First-principles data

formula	space group	method	result
GaTiNi₂	P6₃/mmc	DFT-r2SCAN	average QTAIM atomic volume of Ni 13.6 Å3; average QTAIM atomic volume of Ti 10.1 Å3; average QTAIM atomic volume of Ga 14.7 Å3
C₂₂H₈I₂O₂	P2₁/c	r²SCAN+rVV10	average QTAIM atomic volume of C 9.7 Å3; average QTAIM atomic volume of H 6.0 Å3; average QTAIM atomic volume of O 17.4 Å3; average QTAIM atomic volume of I 42.6 Å3
PtSeS	C2/m	r²SCAN+rVV10	average QTAIM atomic volume of Pt 16.7 Å3; average QTAIM atomic volume of Se 24.6 Å3; average QTAIM atomic volume of S 22.8 Å3
Sr8Ag2Ge	Cm	DFT-r2SCAN	average QTAIM atomic volume of Sr 33.7 Å3; average QTAIM atomic volume of Ag 67.3 Å3; average QTAIM atomic volume of Ge 58.4 Å3
Ir₂Ni₁₅Y₂	R-3m	DFT-r2SCAN	average QTAIM atomic volume of Y 13.9 Å3; average QTAIM atomic volume of Ni 12.0 Å3; average QTAIM atomic volume of Ir 16.9 Å3
Sn₄PtRh₃Ca₂	P-4m2	DFT-r2SCAN	average QTAIM atomic volume of Ca 14.6 Å3; average QTAIM atomic volume of Rh 24.0 Å3; average QTAIM atomic volume of Pt 25.4 Å3; average QTAIM atomic volume of Sn 21.9 Å3
NiTiGe₂	P4/nmm	DFT-r2SCAN	average QTAIM atomic volume of Ti 10.4 Å3; average QTAIM atomic volume of Ni 12.2 Å3; average QTAIM atomic volume of Ge 17.7 Å3
OsYbB₂	Pnma	DFT-r2SCAN	average QTAIM atomic volume of Yb 13.0 Å3; average QTAIM atomic volume of Os 17.8 Å3; average QTAIM atomic volume of B 8.6 Å3
Co₅Ta	Cmmm	DFT-r2SCAN	average QTAIM atomic volume of Ta 12.7 Å3; average QTAIM atomic volume of Co 11.4 Å3
PtRh₂Ti₃	Cmmm	DFT-r2SCAN	average QTAIM atomic volume of Ti 9.7 Å3; average QTAIM atomic volume of Rh 19.4 Å3; average QTAIM atomic volume of Pt 21.8 Å3
Zn₂Pd₈Mn	C2/m	DFT-r2SCAN	average QTAIM atomic volume of Mn 10.9 Å3; average QTAIM atomic volume of Pd 16.0 Å3; average QTAIM atomic volume of Zn 11.1 Å3
Zn₁₁RhHf	C2/m	DFT-r2SCAN	average QTAIM atomic volume of Hf 16.4 Å3; average QTAIM atomic volume of Rh 17.8 Å3; average QTAIM atomic volume of Zn 14.1 Å3
CeLi₂Rb₂S₄	C2/m	r²SCAN+rVV10	average QTAIM atomic volume of Rb 27.9 Å3; average QTAIM atomic volume of Li 3.5 Å3; average QTAIM atomic volume of Ce 18.5 Å3; average QTAIM atomic volume of S 34.7 Å3
Pb₂K₃Cl₈	P-1	r²SCAN+rVV10	average QTAIM atomic volume of K 21.4 Å3; average QTAIM atomic volume of Pb 22.6 Å3; average QTAIM atomic volume of Cl 35.3 Å3
InPd₂Te	P2₁/c	DFT-r2SCAN	average QTAIM atomic volume of Pd 19.6 Å3; average QTAIM atomic volume of In 18.6 Å3; average QTAIM atomic volume of Te 26.2 Å3
Cu₆LaSr₂	P6/mmm	DFT-r2SCAN	average QTAIM atomic volume of Sr 19.3 Å3; average QTAIM atomic volume of La 23.9 Å3; average QTAIM atomic volume of Cu 21.9 Å3
PdAgZn4	F-43m	DFT-r2SCAN	average QTAIM atomic volume of Pd 18.6 Å3; average QTAIM atomic volume of Ag 17.3 Å3; average QTAIM atomic volume of Zn 12.6 Å3
Cu3Au2Zn6	Imm2	DFT-r2SCAN	average QTAIM atomic volume of Cu 12.9 Å3; average QTAIM atomic volume of Au 20.4 Å3; average QTAIM atomic volume of Zn 12.9 Å3
iron phosphate	Pbca	r²SCAN+U	average QTAIM atomic volume of Fe 9.8 Å3; average QTAIM atomic volume of P 2.8 Å3; average QTAIM atomic volume of O 18.2 Å3
V₆Mg₂Cu₈BaO₂₆	Pm	r²SCAN+U	average QTAIM atomic volume of Ba 23.9 Å3; average QTAIM atomic volume of Cu 9.7 Å3; average QTAIM atomic volume of Mg 4.8 Å3; average QTAIM atomic volume of V 7.4 Å3; average QTAIM atomic volume of O 14.1 Å3
PaLi₃Ge₂Se₆	C2/m	DFT-r2SCAN	average QTAIM atomic volume of Li 4.1 Å3; average QTAIM atomic volume of Pa 19.9 Å3; average QTAIM atomic volume of Ge 17.8 Å3; average QTAIM atomic volume of Se 33.5 Å3
ScCa₄S₅	I4/mmm	DFT-r2SCAN	average QTAIM atomic volume of Ca 12.9 Å3; average QTAIM atomic volume of Sc 12.1 Å3; average QTAIM atomic volume of S 30.9 Å3
Al₆Ga₅	C2/m	DFT-r2SCAN	average QTAIM atomic volume of Ga 20.1 Å3; average QTAIM atomic volume of Al 14.9 Å3
Sr3B6O11(OH)2	P-1	DFT-r2SCAN	average QTAIM atomic volume of Sr 16.8 Å3; average QTAIM atomic volume of H 1.7 Å3; average QTAIM atomic volume of B 1.3 Å3; average QTAIM atomic volume of O 14.5 Å3